DFT results

| compound | symmetry | system | functional | remark | result |
|---|---|---|---|---|---|
| CaMgSi2O6 in non-crystalline form | - | one Ar atom, most favorable site in one cell, center to nearest glass atom 1.71 Å before insertion, shortest contact after insertion 2.68 Å for Ar–O | PBE0-D3(BJ) on r2SCAN+rVV10 geometries | not checked against measurements; a learned potential made the glass; bonds of the glass change | E_sol (vs. free gas, < 0 if bound) 0.84 eV |
| B1 magnesium monoxide | - | B–Li defect pair (B_Mg–Li_Mg), charge +1, spin 1/2, about Cs symmetry, nucleus: O with 6 Mg at 2.09 to 2.13 Å, 2.94 Å from the atom with the most spin, mean of 2 alike | r2SCAN on HSE06 geometries | HSE06, which gave the structure, may spread the hole too far; in a test radical the isotropic part was over 25% off the all-electron value | ¹⁷O isotropic hyperfine coupling constant -4.20 MHz; ¹⁷O anisotropic HFCC A_aniso (A∥ = A_iso + 2A_aniso) -6.64 MHz |
| AlN(0001), with three F for every four top Al atoms | - | Zn atom (bonded to 2 C, and to F and 2 Al of the surface) of intact adsorbed ZnEt2, coverage 1.00 per nm² | r2SCAN+rVV10 | the slab has an unscreened polarization field; at best metastable, as a reacted form is lower; a bond of the surface opens | shortest Zn–C bond 1.96 angstrom; largest bond length d(Zn–C) 1.98 angstrom; r(Zn_ads–F_surf) 2.08 angstrom; r(Zn_ads–Al_surf) 2.65 angstrom; z coordinate relative to the highest non-hydrogen atom of the slab without adsorbate 0.3 angstrom |
| α-aluminium oxide | R-3c | Cl–Ga defect pair (Cl_O–Ga_Al), charge +2, spin 1/2, about C1 symmetry, nucleus: O with 3 Al at 1.86 to 2.01 Å, with the most spin | DD-PBE0 on HSE06 geometries | - | ¹⁷O isotropic hyperfine coupling constant -58.5 MHz; ¹⁷O anisotropic HFCC A_aniso (A∥ = A_iso + 2A_aniso) -103 MHz; electric quadrupole interaction constant eQV_zz/h of O-17 -10.6 MHz; N↑ − N↓ in the atom's Voronoi cell 0.644 electrons |
| Nb2N | P-31m | Os migration by the vacancy mechanism, on Nb's site, paired with a vacancy of Nb | optB86b-vdW on r2SCAN geometries | not checked against measurements | solute–vacancy binding energy (positive = attractive) 0.51 eV |
| C-type (bixbyite) In2O3(111) without adsorbates | - | C atom (in C5H7O2; bonded to 3 H and C; one of 2 alike) of reacted acetylacetone (enol) (split into C5H7O2 (on In) and H (on O)), coverage = 0.56/nm2 | HSE06 ΔSCF on r2SCAN+rVV10 geometries | not checked against measurements; other products may be lower | core-level shift of C 1s with respect to the C bonded to 3 H and C in gaseous acetylacetone, averaged over 2 such atoms -0.77 eV |
| Re_W in a-W36Si14N50 | - | averaged over sites | DFT (r2SCAN) | a learned potential made the glass | atoms-in-molecules (AIM) charge on Re 0.56 e; Bader region volume of the Re atom 16.2 Å³; μ(Re) 0 Bohr magnetons; shortest interatomic distance from Re 2.03 angstrom |
| α-cristobalite SiO2(101) with 4.9 single silanols per nm² | - | reaction O-Cu(hfac)* + HCOOH → O-Cu(O2CH)* + Hhfac (co-reactant's ligand exchange; following O-H* + Cu(hfac)2 → O-Cu(hfac)* + Hhfac; the grafted Cu is bonded to one O of the surface), 1.63 nm² cell | RPBE//r2SCAN+rVV10 | not checked against measurements | precursor-state adsorption energy before reaction (negative = bound) -0.13 eV; reaction energy after desorption of the gaseous product, relative to the separated reactants 0.53 eV; overall reaction energy at the best site found, separated reactants to separated products 0.15 eV; E(adsorbed products) − E(separated reactants), before desorption 0.94 eV; desorption energy of the gas-phase product -0.41 eV |